First-principles data

- monoclinic IrCaO4 in P2_1, no. 4: DFT (r2SCAN) largest atomic magnetic moment 0.82 Bohr magnetons, net magnetization 0.00 T, magnitude of the spin polarization at the Fermi level 0.00 %, lowest energy among non-FM spin configurations, referenced to FM -55 meV per magnetic atom
- ScZrFe4 in F-43m: the RPA on formation and cohesion (on r²SCAN's orbitals) (remark: from hcp Zr) compound formation energy from RPA total energies -0.25 eV/atom
- tetragonal Al8ZnPt4Ni6Ti in I-4, no. 82: DFT (r2SCAN) mean atomic volume 13.0 Å3/atom
- monoclinic Be2Zn2CdS5 in P2_1, no. 4: r²SCAN+rVV10 modulus of rigidity 39 GPa, Young's modulus (Y) 102 GPa
- triclinic VAl3O6 in P-1, no. 2, (10-1) face: r²SCAN+U surface energy γ 1.71 J/m2
- cubic Ru2W3SiC in Fd-3m, no. 227, (311) face: DFT (r2SCAN) surface energy γ 2.84 J/m2
- cubic Ti4CuS8 in F-43m, no. 216: DFT (r2SCAN) bulk modulus 75 GPa
- CsW2ReTe3 in P21/m, (100) surface: r²SCAN+rVV10 surface energy γ 0.26 J/m2
- hexagonal ZnTi6Sb in P-6m2, no. 187: r²SCAN+rVV10 (remark: the magnetic order is undecided) magnetization M 0.00 μB per atom
- monoclinic Nb2Sn2O7 in Cc, no. 9: SCAN calculated density 5.75 g/cm^3
- orthorhombic ReHoB4 in Pbam, no. 55: DFT (r2SCAN) calculated density 10.66 g/cm^3, E_hull (compound itself excluded from the hull) -9 meV/atom, electronic density of states at the Fermi level N(EF) 0.25 per eV per atom
- tetragonal ordered Mg0.5Zn0.5AlAsTe in P-42_1m, no. 113, (100) face: DFT (r2SCAN) surface energy γ 0.61 J/m2